Simulation summary

Task: estimate the r2SCAN result for AcMnGe (space group I4₁md, #109).
Answer: ΔH_f -0.60 eV/atom